We ran r²SCAN on the (100) surface of Mo3Ir in Pm-3n and found that its WF is 4.50 eV.
When the (001) surface of MgHgZn2S4 in I-4 is calculated with r²SCAN, the E_surf is 0.69 J m-2.
We ran r²SCAN on ScIn2S4 (scandium indium sulfide) in No. 74 and found that its volumetric mass density is 4.09 g cm⁻³, its E_hull (compound itself excluded from the hull) is 83 meV atom⁻¹, its atomization energy per atom is 4.13 eV per atom and its density of states at the Fermi level is 0.40 per eV per atom.
When Nb5Ge3C in No. 193 is calculated with r²SCAN, the volumetric mass density is 8.36 g cm⁻³, the E_hull (compound itself excluded from the hull) is -10 meV atom⁻¹, the atomization energy per atom is 6.32 eV per atom and the density of states at the Fermi level is 0.38 per eV per atom.